Calculated properties

At the r2SCAN+rVV10 level, a (111)-oriented surface of Hf4RhCu in Cmmm, orthorhombic shows a surface energy σ of 2.43 J m-2.
According to DFT-r2SCAN, a (11-20)-oriented surface of LaBi3Te6 in R3m, rhombohedral has a surface energy σ of 0.47 J m-2.
At the r2SCAN+rVV10 level, the (11-1) surface of CsAu2Bi2 in P21/m shows a surface energy σ of 0.45 J m-2.
According to DFT-r2SCAN, a (110)-oriented surface of SrMgF4 in P21, monoclinic has a surface energy σ of 0.60 J m-2.
At the DFT-r2SCAN level, the (10-12) surface of RaSn3O4 in P-62c shows a surface energy σ of 0.62 J m-2.
According to DFT-r2SCAN, a (01-18)-oriented surface of PrMg2Ni7Al2 in R-3m, rhombohedral (non-spin-polarized) has a surface energy σ of 1.60 J m-2.
According to DFT-r2SCAN, the (301) surface of La16SnSi11 in P-4 has a surface energy σ of 1.01 J m-2.
At the DFT-r2SCAN level, a (111)-oriented surface of Ti3Cu4Al2 in Cmcm, orthorhombic shows a surface energy σ of 2.08 J m-2.
According to DFT-r2SCAN, a (001)-oriented surface of TiNb7Ga24 in P4/mmm, tetragonal has a surface energy σ of 1.52 J m-2.
According to DFT-r2SCAN, a (112)-oriented surface of Zn15PbGe16As8P24 in P1, triclinic has a surface energy σ of 0.76 J m-2.
According to r2SCAN+rVV10, a (103)-oriented surface of BaCuSb2 in P4/nmm, tetragonal has a surface energy σ of 0.63 J m-2.
At the DFT-r2SCAN level, the (01-12) surface of Mn5Pd10In4Sb in R-3m shows a surface energy σ of 1.34 J m-2.